formula & symmetry & case & method & remark & result \\
\hline
SnCdAg$_{2}$SeS$_{3}$(001) surface & Cm & - & r²SCAN+rVV10 & - & specific surface energy 0.4 J/m² \\
W2B & I4/mcm & (211) surface, slab: large & RPBE & - & CO adsorption energy (RPBE) -1.766 eV \\
Sn$_{2}$AgLi$_{2}$(101) surface & I4$_{1}$/amd & - & r²SCAN+rVV10 & - & specific surface energy 0.8 J/m² \\
ReSbO$_{6}$(01$\bar{1}$2) surface & R$\bar{3}$ & - & the study of adsorption in HSE06+D4 (starting from r²SCAN's structures) & - & HSE06+D4 adsorption energy of hydrogen -1.02 eV \\
Sc$_{2}$Y$_{3}$Sb$_{3}$ & P6$_{3}$/mcm & spin-unpolarized & r²SCAN+rVV10 & - & density 5.93 g cm⁻³; atomization energy per atom 4.81 eV/atom; electronic density of states at the Fermi level N(E$_{F}$) 0.92 per eV per atom \\
CeHfNi2 & Amm2 & - & r²SCAN & - & formation energy -0.3 eV/atom \\
BaMg11 & I41/amd & (301) surface & r²SCAN & - & specific surface energy 0.8 J/m² \\
Zr$_{4}$SiC$_{2}$(023) surface & Cmcm & - & r²SCAN+rVV10 & - & specific surface energy 2.2 J/m² \\
Ni$_{5}$Mn$_{24}$ & C2 & - & r²SCAN & - & density 6.91 g cm⁻³; energy above the convex hull of competing phases 149 meV per atom; atomization energy per atom 3.43 eV/atom; electronic density of states at the Fermi level N(E$_{F}$) 0.62 per eV per atom \\
Co$_{3}$USi$_{2}$ & C2/m & - & r²SCAN+rVV10 & - & bulk modulus K 172 GPa \\
cubic barium titanate(100) surface & - & - & r²SCAN+rVV10 & - & specific surface energy 1.4 J/m² \\
Ta3NbRu2 & Cmmm & - & r²SCAN & - & elongation of the Wulff polyhedron 1.01; Wulff shape flatness 1.01; average surface energy of the equilibrium crystal shape 2.76 J/m²; formation energy of a 5 nm nanoparticle -0.009 eV/atom; particle sphericity from the Wulff construction 0.95 \\
MoMg$_{3}$O$_{6}$ & R$\bar{3}$ & - & r²SCAN+rVV10 & - & electron effective mass for density of states calculations 8.60 mₑ; density of states effective mass of holes m$_{dh}$ 8.99 mₑ; minimum interband spacing to the next-higher band over near-edge electron states 0.00 eV; effective electron mass m$_{n}$* in the direction of lowest mass 2.93 mₑ; electron effective mass in the heaviest direction 3.57 mₑ; magnitude of the exchange splitting of the conduction band edge 0.00 eV \\
Sc$_{2}$CBi & P6$_{3}$/mmc & - & r²SCAN+rVV10 & - & density 6.93 g cm⁻³; energy above the convex hull of competing phases -51 meV per atom; atomization energy per atom 5.48 eV/atom; electronic density of states at the Fermi level N(E$_{F}$) 0.27 per eV per atom \\
HfSe$_{2}$S & P2$_{1}$/m & - & r²SCAN & - & mean atomic volume 23 Å³ per atom \\
Rh$_{3}$Ca$_{2}$Si$_{5}$(211) surface & Ibam & - & r²SCAN & perhaps lowered by a distortion & specific surface energy 1.3 J/m² \\